DFT results

At the DFT (r2SCAN) level, lithium silver fluoride (LiAg₄F₅) (#79) shows a bulk elastic modulus of 65 GPa.